Simulation summary

Compound  Space group  Case  Method  Theoretical band-gap energy [eV]  experiment
NbTa₅  P2/m, No. 10  (001) plane strained biaxially by +0.5%  r2SCAN+rVV10  0.0  -
Zn₂SnMgO₄  C2/m, No. 12  at p = 12 GPa  PBE+D3(BJ)  0.5  -
Mg2SnS4  Pnma  -  HSE06@PBE  3.1  band gap = 2.05 eV (orthorhombic, approximate)
CdLa₂Te₄  I-42d, No. 122  -  revPBE+D3(BJ)  0.6  -
NaCl-type BaS  -  -  GW (G0W0@LDA)  3.6  band gap = 3.8 eV (rock salt, indirect)
In3AlSb4  Cm  +3% biaxial strain in the (010) plane  r2SCAN  0.0  -
ZnMgY₄S₈  F-43m, No. 216  uniaxial strain ε = +1.5% along [111]  HSE06@PBE  2.2  -
wurtzite BeSe  -  (0001) plane strained biaxially by -3%  GW (G0W0@PBE)  3.9  unstrained BeSe (F-43m): band gap = 4.0 eV